We ran r2SCAN shifted to the HSE06 gap+SOC on CsP2AtO8 (No. 12) and found that its direct absorption edge (α = 1 μm⁻¹) is 3.03 eV, its theoretical absorption edge offset above E_g is 0.07 eV, its direct absorption edge (α = 10 μm⁻¹) is 3.20 eV, its absorption coefficient at 589 nm from direct transitions is 0.00 per μm and its photovoltaic efficiency limit of a 0.5 μm film from direct optical transitions is 4.1 %.